Simulation summary

[BEEF-vdW] MgAg8Sn2 in C2/m: density of states within about 0.4 eV of the Fermi energy = 0.279 states/eV per atom
[hybrid DFT (HSE06)] TiSi2 in #153, Ni-on-Si substitution, sublattice concentration 1/18: density of states within about 0.4 eV of the Fermi energy = 0.391 states/eV per atom
[rVV10] Ta2W2Se7Te in Pm: density of states within about 0.4 eV of the Fermi energy = 0.512 states/eV per atom
[HISS] Pd2LuSi2 in #139, Au-on-Pd substitution, sublattice concentration 1/10: density of states within about 0.4 eV of the Fermi energy = 0.328 states/eV per atom
[DFT-PBEsol] Nb2TaSi6 in #21, Ga-on-Si substitution (next to 2 Nb, 9 Si and 3 Ta), sublattice concentration 1/24: density of states within about 0.4 eV of the Fermi energy = 0.317 states/eV per atom
[optB88-vdW] LaPd3In2 in P63/mmc: density of states within about 0.4 eV of the Fermi energy = 0.529 states/eV per atom
[DFT (r2SCAN)] Cu5Si2S7 in #1, Ga-on-Si substitution, sublattice concentration 1/4: density of states within about 0.4 eV of the Fermi energy = 0.465 states/eV per atom
[DFT-PBEsol] Mg7Ba6 in #166, neutral missing Ba atom (15-fold site), supercell size: 26 atoms: density of states within about 0.4 eV of the Fermi energy = 1.047 states/eV per atom